compound, space group, system, method, electronic density of states near the Fermi level (within about 0.4 eV) [states/eV per atom]
Ta2NbC3, P3, on the lattice of Ta2NbN3, PBE, 0.550